Simulation summary

Calculations on Hf3ZrNi7Ge6 in R-3m with GGA-PBEsol (remark: doubtful: it includes the strain energy of another functional's geometry) yield a formation energy per atom of -0.65 eV/atom.
With PET-OMat-S (machine-learned potential), we obtain for orthorhombic TiTaGe2 in Amm2, orthorhombic (remark: doubtful) a formation energy per atom of -0.29 eV/atom.
Calculations on trigonal Zr2TiN3 in P-3m1, trigonal with SevenNet-l3i5 (machine-learned potential) yield a formation energy per atom of -1.69 eV/atom.
With GGA-PBE, we obtain for rhombohedral ordered Hf0.6Zr0.4N in R-3m, rhombohedral (remark: doubtful: it includes the strain energy of another functional's geometry) a formation energy per atom of -1.85 eV/atom.
Calculations on monoclinic Hf3ZrN4Cl4 in Cm, monoclinic with optB88-vdW (remark: doubtful: it includes the strain energy of another functional's geometry) yield a formation energy per atom of -2.22 eV/atom.
Calculations on HfZrO4 in I41/a with PW91 (remark: doubtful: it includes the strain energy of another functional's geometry) yield a formation energy per atom of -3.55 eV/atom.
Calculations on rhombohedral Al3GaSb3As in R3m, rhombohedral with PET-OMAD-S (machine-learned potential) yield a formation energy per atom of -0.17 eV/atom.
Calculations on trigonal AgCu in P3m1, trigonal with PET-OMat-S (machine-learned potential) yield a formation energy per atom of 0.10 eV/atom.
With PET-OMat-S+D3(BJ) (machine-learned potential), we obtain for orthorhombic K2NiAs2 in Cmcm, orthorhombic a formation energy per atom of -0.38 eV/atom.
Calculations on TiNbO4 in Cmmm with MACE-MPA-0 (machine-learned potential) yield a formation energy per atom of -2.89 eV/atom.
With PET-MAD-S 1.6 (machine-learned potential), we obtain for BaSr2CdGe4Si in Cm a formation energy per atom of -0.48 eV/atom.
Calculations on tetragonal ZnInGaTe4 in I-4, tetragonal with r2SCAN+D3(BJ) (remark: doubtful: it includes the strain energy of another functional's geometry) yield a formation energy per atom of -0.45 eV/atom.
Calculations on monoclinic Ge2BiSb3Te8 in Pm, monoclinic with rev-vdW-DF2 yield a formation energy per atom of -0.13 eV/atom.
Calculations on tetragonal SrAuSi3 in I4mm, tetragonal with GGA-PBE yield a formation energy per atom of -0.37 eV/atom.
Calculations on monoclinic ordered Sb2Se0.5Te2.5 in Cm, monoclinic with PBE+D3(BJ) (remark: doubtful: it includes the strain energy of another functional's geometry) yield a formation energy per atom of -0.13 eV/atom.
Calculations on a freestanding sheet of CdI2-type MgCl2 (1-layer-thick film) with LDA (remark: doubtful: it includes the strain energy of another functional's geometry) yield a formation energy per atom of -2.07 eV/atom.